MgHg4Se4Te (I-4m2, #119), (001)-plane biaxial strain: +3.6% by PET-OMat-S (machine-learned potential) => lowest q = 0 optical phonon frequency ν_opt (minus sign if imaginary) 20.39 1/cm
Zn3Se2Te (Imm2, #44), (001)-plane biaxial strain: +3% by DFT-r2SCAN => lowest q = 0 optical phonon frequency ν_opt (minus sign if imaginary) 64.05 1/cm, ε∞ (isotropic average) 7.028, mean long-wavelength refractive index 2.651
ZnNbCu4 (F-43m, #216), at the lattice parameters of MgNbCu4 by DFT-PBEsol => lowest q = 0 optical phonon frequency ν_opt (minus sign if imaginary) 69.77 1/cm
BeO (I4/m) by r2SCAN+D3(BJ) => lowest q = 0 optical phonon frequency ν_opt (minus sign if imaginary) 248.0 1/cm, ε∞ (isotropic average) 2.687, mean long-wavelength refractive index 1.639, refractive index difference ne − no 0.013 [experimental value: BeO (P63mc): electronic permittivity 3 (optical dielectric constant), refractive index 1.73; BeO (bromellite, P63mc): size of the birefringence 0.015 (at 589 nm)]
CdI2-type SiS2, +1% [11-20] uniaxial strain by r2SCAN+D3(BJ) => lowest q = 0 optical phonon frequency ν_opt (minus sign if imaginary) 239.1 1/cm, isotropic average of the lattice thermal conductivity tensor at 300 K 24.02 W/m-K, in-plane (⊥ c) lattice thermal conductivity at 300 K 34.56 W/m-K, c-axis phonon thermal conductivity κph at T = 300 K 2.931 W/m-K, mean κ_lat of the monoisotopic crystal at T = 300 K 24.33 W/m-K
TlLiCu2Br4 (I222, #23) by DFT-PBEsol => lowest q = 0 optical phonon frequency ν_opt (minus sign if imaginary) 22.80 1/cm, ε∞ (isotropic average) 4.604, mean long-wavelength refractive index 2.146
BeCd2ZnS4 (R3m, #160), uniaxial strain ∥ [11-20]: +2.4%, transverse dimensions constant by DFT-r2SCAN => lowest q = 0 optical phonon frequency ν_opt (minus sign if imaginary) 34.57 1/cm, ε∞ (isotropic average) 5.368, mean long-wavelength refractive index 2.317
Al5C3N (P6_3mc, #186), (10-10)-plane biaxial strain: +3%, cell clamped out of plane by DFT-PBEsol => lowest q = 0 optical phonon frequency ν_opt (minus sign if imaginary) 77.38 1/cm, ε∞ (isotropic average) 7.532, mean long-wavelength refractive index 2.744